Computed values

Q: What does r²SCAN+SOC give for holes in CsGa7 [R-3m] (remark: The undoped crystal's own electrons and holes change the coefficient by 10 μV/K or more up to 10²⁰ per cm³ at 300 K, up to 10²⁰ at 600 K and up to 10²⁰ at 900 K, and the second set's often at heavier doping and lower temperature too. Those values, of which some even have their sign reversed, hang on the overlap, and on giving electrons and holes the same relaxation time. r2SCAN can close a real gap. HSE06 gives these bands no gap)?
A: The Seebeck coefficient α for a doping density of 1e+18/cm³ at 900 K is -49 uV/K, the Seebeck coefficient α for a doping density of 1e+19/cm³ at 900 K is -49 uV/K, the Seebeck coefficient α for a doping density of 1e+20/cm³ at 900 K is -49 uV/K and the Seebeck coefficient α for a doping density of 1e+21/cm³ at 900 K is 1 uV/K.

Q: What does r²SCAN+SOC give for holes in Ba2InAsS5 [Cmc21]?
A: The Seebeck coefficient α for a doping density of 1e+18/cm³ at 900 K is 695 uV/K, the Seebeck coefficient α for a doping density of 1e+19/cm³ at 900 K is 498 uV/K, the Seebeck coefficient α for a doping density of 1e+20/cm³ at 900 K is 300 uV/K and the Seebeck coefficient α for a doping density of 1e+21/cm³ at 900 K is 106 uV/K.

Q: What does HSE06+SOC give for electrons in the conduction band of Ca1 F6 Pd2 [C2/c]?
A: The Seebeck coefficient α for a doping density of 1e+18/cm³ at 900 K is -797 uV/K, the Seebeck coefficient α for a doping density of 1e+19/cm³ at 900 K is -598 uV/K, the Seebeck coefficient α for a doping density of 1e+20/cm³ at 900 K is -400 uV/K and the Seebeck coefficient α for a doping density of 1e+21/cm³ at 900 K is -203 uV/K.

Q: What does r²SCAN+SOC give for p-type transport in O11 Se2 V2 [C2/c]?
A: The Seebeck coefficient α for a doping density of 1e+18/cm³ at 900 K is 819 uV/K, the Seebeck coefficient α for a doping density of 1e+19/cm³ at 900 K is 621 uV/K, the Seebeck coefficient α for a doping density of 1e+20/cm³ at 900 K is 423 uV/K and the Seebeck coefficient α for a doping density of 1e+21/cm³ at 900 K is 226 uV/K.

Task: estimate the r²SCAN+SOC result for electrons in the conduction band of SrZrO3 (strontium zirconium trioxide) [Imma].
Answer: Seebeck coefficient α for a doping density of 1e+18/cm³ at 900 K -657 uV/K, Seebeck coefficient α for a doping density of 1e+19/cm³ at 900 K -460 uV/K, Seebeck coefficient α for a doping density of 1e+20/cm³ at 900 K -272 uV/K and Seebeck coefficient α for a doping density of 1e+21/cm³ at 900 K -139 uV/K

Q: What does HSE06+SOC give for p-type transport in O1 Se1 Te1 [P21/m]?
A: The Seebeck coefficient α for a doping density of 1e+18/cm³ at 900 K is 677 uV/K, the Seebeck coefficient α for a doping density of 1e+19/cm³ at 900 K is 480 uV/K, the Seebeck coefficient α for a doping density of 1e+20/cm³ at 900 K is 288 uV/K and the Seebeck coefficient α for a doping density of 1e+21/cm³ at 900 K is 138 uV/K.

Q: What does r²SCAN+SOC give for electrons in Sn(PO4)F [Pnma]?
A: The Seebeck coefficient α for a doping density of 1e+18/cm³ at 900 K is -546 uV/K, the Seebeck coefficient α for a doping density of 1e+19/cm³ at 900 K is -349 uV/K and the Seebeck coefficient α for a doping density of 1e+20/cm³ at 900 K is -166 uV/K.

Task: estimate the HSE06+SOC result for holes in NaSrP [P-62m].
Answer: Seebeck coefficient α for a doping density of 1e+18/cm³ at 900 K 701 uV/K, Seebeck coefficient α for a doping density of 1e+19/cm³ at 900 K 504 uV/K, Seebeck coefficient α for a doping density of 1e+20/cm³ at 900 K 318 uV/K and Seebeck coefficient α for a doping density of 1e+21/cm³ at 900 K 184 uV/K